Calculated properties

C1 Mg4 N4 (Pnma)
functional: r²SCAN
electron density of states mass: 0.45 m_e
effective density of conduction states at 300 K: 7.5e+18 per cm³
distance to the next conduction band: 0.65 eV
hole mass: 1.1 m_e
hole density of states mass: 3.2 m_e
effective density of valence states at 300 K: 1.4e+20 per cm³

C14H14Br2N6O (P-1)
functional: r2SCAN+rVV10
electron density of states mass: 7.5 m_e
effective density of conduction states at 300 K: 5.2e+20 per cm³
distance to the next conduction band: 0.02 eV
hole mass: 12 m_e
hole density of states mass: 9.0 m_e
effective density of valence states at 300 K: 6.8e+20 per cm³

Ca1 Cd2 F6 (P4_2/mnm)
functional: r²SCAN
electron density of states mass: 0.53 m_e
effective density of conduction states at 300 K: 9.8e+18 per cm³
distance to the next conduction band: 1.27 eV
hole mass: 3.3 m_e
hole density of states mass: 11 m_e
effective density of valence states at 300 K: 9.7e+20 per cm³

Ga1 O7 Pr2 Sb1 (Imma)
functional: r²SCAN
electron density of states mass: 0.35 m_e
effective density of conduction states at 300 K: 5.3e+18 per cm³
distance to the next conduction band: 1.53 eV
hole mass: 3.5 m_e
hole density of states mass: 4.9 m_e
effective density of valence states at 300 K: 2.7e+20 per cm³

Co1 O6 Sr2 W1 (P2_1/c)
functional: r2SCAN+U
electron density of states mass: 2.4 m_e
effective density of conduction states at 300 K: 9.6e+19 per cm³
distance to the next conduction band of its spin: 0.12 eV
hole mass: 8.5 m_e
hole density of states mass: 12 m_e
effective density of valence states at 300 K: 1e+21 per cm³

Cd2 Fe1 O6 Sb1 (R3)
functional: r2SCAN+U
electron density of states mass: 0.28 m_e
effective density of conduction states at 300 K: 3.8e+18 per cm³
distance to the next conduction band of its spin: 0.90 eV
hole mass: 5.7 m_e
hole density of states mass: 7.5 m_e
effective density of valence states at 300 K: 5.1e+20 per cm³

Ir1 Nd3 O7 (Pm)
functional: r²SCAN
electron density of states mass: 8.0 m_e
effective density of conduction states at 300 K: 5.7e+20 per cm³
distance to the next conduction band of its spin: 0.17 eV
hole mass: 3.4 m_e
hole density of states mass: 4.1 m_e
effective density of valence states at 300 K: 2.1e+20 per cm³

C14H10Cl4 (P2_1)
functional: r2SCAN+rVV10
electron density of states mass: 6.7 m_e
effective density of conduction states at 300 K: 4.3e+20 per cm³
distance to the next conduction band: 0.00 eV
hole mass: 4.6 m_e
hole density of states mass: 4.9 m_e
effective density of valence states at 300 K: 2.7e+20 per cm³

Au1 Gd1 O1 Se1 (Cmme)
functional: r²SCAN
electron density of states mass: 1.4 m_e
effective density of conduction states at 300 K: 4.3e+19 per cm³
distance to the next conduction band of its spin: 0.71 eV
hole mass: 0.39 m_e
hole density of states mass: 1.4 m_e
effective density of valence states at 300 K: 4.3e+19 per cm³

Ba2 Se4 Si1 (Pnma)
functional: r2SCAN+rVV10
electron density of states mass: 0.83 m_e
effective density of conduction states at 300 K: 1.9e+19 per cm³
distance to the next conduction band: 0.14 eV
hole mass: 1.1 m_e
hole density of states mass: 4.0 m_e
effective density of valence states at 300 K: 2e+20 per cm³

K2BaPb3O8 (R3m)
functional: r²SCAN
electron density of states mass: 0.43 m_e
effective density of conduction states at 300 K: 7.2e+18 per cm³
distance to the next conduction band: 2.31 eV
hole mass: 8.3 m_e
hole density of states mass: 15 m_e
effective density of valence states at 300 K: 1.5e+21 per cm³

Li4B9S9 (P-1)
functional: r²SCAN
electron density of states mass: 2.9 m_e
effective density of conduction states at 300 K: 1.3e+20 per cm³
distance to the next conduction band: 0.15 eV
hole mass: 3.4 m_e
hole density of states mass: 3.5 m_e
effective density of valence states at 300 K: 1.7e+20 per cm³

Ho1 Rb1 S2 (R-3m)
functional: r2SCAN+rVV10
electron density of states mass: 1.3 m_e
effective density of conduction states at 300 K: 3.8e+19 per cm³
distance to the next conduction band: 2.68 eV
hole mass: 0.85 m_e
hole density of states mass: 1.7 m_e
effective density of valence states at 300 K: 5.8e+19 per cm³

Li4VF7 (F-43m)
functional: r2SCAN+U
electron density of states mass: 16 m_e
effective density of conduction states at 300 K: 1.6e+21 per cm³
distance to the next conduction band of its spin: 1.84 eV
distance to the conduction bottom of the other spin: 1.26 eV
hole mass: 34 m_e
hole density of states mass: 19 m_e

Ir1 O4 Rb1 (C2/c)
functional: r²SCAN
electron density of states mass: 15 m_e
effective density of conduction states at 300 K: 1.5e+21 per cm³
distance to the next conduction band: 0.00 eV
hole mass: 2.2 m_e
hole density of states mass: 10 m_e
effective density of valence states at 300 K: 8.2e+20 per cm³

Ag2 Cl6 K1 Pu1 (R-3)
functional: r2SCAN+rVV10
electron density of states mass: 17 m_e
effective density of conduction states at 300 K: 1.8e+21 per cm³
distance to the next conduction band of its spin: 0.00 eV
distance to the conduction bottom of the other spin: 1.46 eV
hole density of states mass: 22 m_e
effective density of valence states at 300 K: 2.6e+21 per cm³